formula; symmetry; functional; volume [Å³ per atom]
Zr4Fe4AlGa; C2/m; OFR2; 15.7